First-principles data

molybdenum monophosphide (No. 187), self-supporting film (orientation (0001), thickness 1.11 nm), 7 atomic layers, both faces Mo-terminated, with 5.5 O atoms/nm² adsorbed in an ordered layer on the top face / PBEsol + non-self-consistent spin-orbit coupling on rescaled r2SCAN geometries / N(E$_{F}$) per atom of the conductor 0.777 states/(eV atom)